Computed values

1. Cu solute atom in the [001]-tilt Σ5 (210) symmetric grain boundary of bcc Mo, areal solute density 1/0.89 nm⁻²: PBEsol (remark: the same calculation in r2SCAN missed its lab check) segregation energy at the most stable site, relative to a substitutional site in bulk Mo (negative = favorable segregation) -0.99 eV
2. isolated Te⁰–La⁰ atom pair, lowest electronic state found, relative to the separated-atom limit: scalar-relativistic Hartree-Fock (remark: not checked against measurements) interatomic potential energy U(r) at r = 0.35 Å 10443.8 eV, interatomic potential energy U(r) at r = 0.4 Å 7260.1 eV, interatomic potential energy U(r) at r = 0.45 Å 5197.1 eV, interatomic potential energy U(r) at r = 0.5 Å 3798.1 eV, interatomic potential energy U(r) at r = 0.6 Å 2092.1 eV, interatomic potential energy U(r) at r = 0.7 Å 1269.1 eV
3. bare (111)-oriented iridium surface, C atom (in C9H15Pt; bonded to 3 H and Pt; C-Pt 2.05 Å) of the adsorbed product of the step Pt(MeCp)Me3 → C9H15Pt* + H* (Pt(MeCp)Me3 dissociates at a C-H bond of the ring's methyl), at a coverage of 0.98/nm²: RPBE ΔSCF on r2SCAN+rVV10 geometries (remark: its lab check passed, but had no case like this; the product may have lower forms; a charge-transfer final state, so the main line may lie higher) C 1s binding energy (referenced to the Fermi level, calibrated to one measured line) 284.11 eV
4. Si, interstitial Fe complexed with a substitutional Ga dopant (Fe_i–Ga_Si), charge 0, spin 3/2, about C3v symmetry, nucleus: Si with 4 Si at 2.35 to 2.36 Å, 4.58 Å from the atom with the most spin, mean of 3 alike: PBEsol on HSE06 geometries Voronoi spin population of the atom 0.006 electrons